DFT results

When N2H4(ads) → NH2NH(ads) + H(ads) on acetylacetonate-covered Ir(111) (1.9 ligands/nm²) (1.61 nm² cell, acac: acetylacetonate) is calculated with rev-vdW-DF2 (remark: not checked against measurements), the reaction energy for separately adsorbed reactants and products is -0.08 eV.

When AlH(CH3)Cl* → AlH(CH3)* + Cl* on Al/Cu-terminated θ-CuAl2(101) is calculated with RPBE//rev-vdW-DF2 (remark: this method puts whole depositions too far uphill), the reaction energy for separately adsorbed reactants and products is -0.01 eV.

We ran r2SCAN+rVV10//rev-vdW-DF2 on CCC(a) → C2(a) + C(a) on Ru(10-15) precovered with 14.8 × 10¹⁴ O atoms/cm² (1.35 nm² cell) (remark: not checked against measurements; the surface itself rearranges; the layer rearranges into a higher form than its reference, and a lower one may exist; the search may have missed a lower arrangement of the layer) and found that its reaction energy for separately adsorbed reactants and products is -0.74 eV.

We ran r2SCAN+rVV10 on the ligand transfer F* + TiCl4 → Cl* + TiFCl3, which hands Cl to a top Ga atom (originally bonded to 3 N and 3 F) on GaN(0001) with F at three quarters of a monolayer relative to the top Ga layer (1.40 nm² cell) (remark: not checked against measurements; other bonds change too; the polar slab has an unscreened field) and found that its reaction energy from the most strongly bound state found to the separated products is 2.77 eV.

We ran r2SCAN+rVV10//rev-vdW-DF2 on the reaction RuCp2* → Ru(Cp)* + (Cp)* on Al/Ru-terminated RuAl(110) (remark: this method puts whole depositions too far uphill; the slab's lower magnetic state isn't used) and found that its reaction energy for separately adsorbed reactants and products is -2.12 eV.

We ran RPBE//r2SCAN+rVV10 on the etch step (*Ge)3GeBr + Br2(g) → (*Ge)2GeBr2 + *GeBr (Br2 breaking the Ge-Ge back bond) on Ge(111) surface with each topmost Ge atom bonded to one Br atom (1.25 nm² cell) (remark: not checked against measurements; other bonds change too) and found that its energy of the product state with respect to the non-interacting reactants is 0.17 eV.

When the reaction Al(Me-amd)(C2H5)* → Al(C2H5)* + Me-amd* on Al/Cu-terminated η2-CuAl(001) (axes b < c < a) (Me-amd: N,N'-dimethylacetamidinate) is calculated with RPBE//rev-vdW-DF2 (remark: this method puts whole depositions too far uphill), the reaction energy for separately adsorbed reactants and products is -0.02 eV.

We ran rev-vdW-DF2 on CCHCHCHCO(ads) → CHCHCHC(ads) + CO(ads) on Rh(100) (remark: not checked against measurements) and found that its reaction energy for separately adsorbed reactants and products is -0.70 eV.

We ran optB88-vdW//rev-vdW-DF2 on the reaction Ta(CH3O)4(NH2)* → Ta(CH3OH)(CH3O)3(NH)* on N-terminated ε-TaN(10-11) (remark: this method puts whole depositions too far uphill; a bond is so stretched that an adsorbate may be little more than its pieces) and found that its reaction energy for separately adsorbed reactants and products is 0.61 eV.

We ran RPBE//rev-vdW-DF2 on the elementary step cyclo[C(CH2CH3)CH2CH2CH2CH2]_ads → cyclo[C(CH2CH3)CH2CH2CH2CH]_ads + H_ads at the Al-terminated NiAl(100) surface (remark: not checked against measurements) and found that its reaction energy for separately adsorbed reactants and products is -0.37 eV.

When the etch step *TaCl2 + *Cl → TaCl3(g) (the Ta is an adatom, and takes Cl from the terrace) on Ta(110) with 0.8 Cl per nm² on its terrace (1.23 nm² cell) is calculated with RPBE//r2SCAN+rVV10 (remark: not checked against measurements; a structure isn't fully relaxed; its electronic state is in doubt), the ΔE_rxn before desorption of the products is 0.56 eV and the desorption energy of the product molecule is 3.23 eV.

When Co(NO)* → Co* + NO* on the Co/Si-terminated CoSi2(110) surface is calculated with RPBE//rev-vdW-DF2 (remark: this method puts whole depositions too far uphill), the reaction energy for separately adsorbed reactants and products is -0.85 eV.

We ran r2SCAN+rVV10//rev-vdW-DF2 on cleavage of CH3NH2* into CH3NH* + H* on a D0₂₃ ZrAl3(110) slab terminated by Al (remark: not checked against measurements) and found that its reaction energy for separately adsorbed reactants and products is -0.81 eV.

When the reaction Al(CH2CHCH2)(C2H5)* → Al(CH2CHCH2)* + C2H5* on Al-terminated Ni2Al3(10-11) is calculated with RPBE//rev-vdW-DF2 (remark: this method puts whole depositions too far uphill), the reaction energy for separately adsorbed reactants and products is -0.17 eV.

We ran optB88-vdW//rev-vdW-DF2 on the surface reaction SiH3Cl* → SiH2Cl* + H* on the silicon-terminated (111) face of C54-phase TiSi2 at an initial CH3CH(CH3)O coverage of 4.4 per nm² (1.36 nm² cell) (remark: not checked against measurements; the surface itself rearranges; the layer rearranges into a lower form than its reference; an adsorbed state may be short-lived; the layer rearranges into a higher form than its reference, and a lower one may exist; the layer has a lower arrangement that the search missed; the search may have missed a lower arrangement of the layer) and found that its reaction energy for separately adsorbed reactants and products is 0.43 eV.

We ran RPBE//rev-vdW-DF2 on the reaction Hf(N(CH3)2)2Cp(NH)* → Hf(N(CH3)2)Cp(NH)* + N(CH3)2* on Hf/N-terminated HfN(100) (remark: this method puts whole depositions too far uphill) and found that its reaction energy for separately adsorbed reactants and products is -0.68 eV.